DFT results

Compound  Method  Si 2p XPS shift of the right-hand atom [eV]
silicon dimer functionalized with H2N– (left) and –CN (right) at a strain of +1.5%  VASP (PBE, half hole)  0.60
HO–Si–Si–Cl dimers  VASP (PBE, initial state)  0.58
Si dimer terminated by F on the left atom and Br on the right at a strain of −1.5%  r²SCAN ΔSCF with a full core hole  0.68
F-terminated Si–Si(O)(O) dimer under −0.5% strain  Quantum ESPRESSO (PBE, equivalent core)  3.14
surface with Cl–Si(O)(O)–Si–Br dimers under +1% strain  VASP (PBE, initial state)  0.49
CH2-bridged dimer F–Si(O)–CH2–Si–OH  VASP (PBE, initial state)  0.16
F–Si–NH–Si–Cl dimers  Quantum ESPRESSO (PBE, equivalent core)  1.36
surface of H3CO-Si-Si-F dimer units  r²SCAN ΔSCF with a full core hole  0.92